DFT results

PET-OMAD-S (machine-learned potential) gives the (11-20) surface of ferroelectric LiTaO3 (space group R3c) (5.2 Å film) a surface energy σ of 1.14 J/m2.

PBE+D3(BJ) gives indium gallium aluminum nitride (In2GaAlN4) (space group No. 6) a computed largest energy gap near the Fermi level of 0.634 eV and a computed energy gap between occupied and unoccupied states of 0.634 eV.

DFT-PBEsol predicts that yttrium bismuth antimonide (Y2BiSb) (space group No. 123) (remark: doubtful: it includes the strain energy of another functional's geometry) has an excess enthalpy over a mechanical mixture of Fm-3m YBi and Fm-3m YSb of 4.676 meV/atom.

PBE+D3(BJ) gives a sheet of SnO (space group Pmn21) (3 layers) a mean distance to the closest neighbouring atom of 2.153 Å, a vertical distance between the top and bottom atoms of 14.21 Å and an average layer-to-layer distance of 5.760 Å.